In2Ga3AlN6 (#156) | PBEsol | density 7.409 g/cm³ | mean distance to the nearest neighbour 2.142 Å | lattice constant a 3.066 Å | lattice constant c 15.13 Å | mean distance from the In site to its 6 nearest neighbours 2.279 Å
Hf2Ag (#65) | PBE | density 12.54 g/cm³ | mean distance to the nearest neighbour 3.023 Å | lattice constant a 4.314 Å | lattice constant b 13.09 Å | lattice constant c 4.361 Å
NaNF6 (#225) | PBEsol | density 2.172 g/cm³ | mean distance to the nearest neighbour 1.651 Å | mean distance from the N site to its 6 nearest neighbours 1.557 Å
Pb2HfTiO6 (#225) | PBE | density 9.104 g/cm³ | mean distance to the nearest neighbour 2.168 Å | lattice constant a 8.131 Å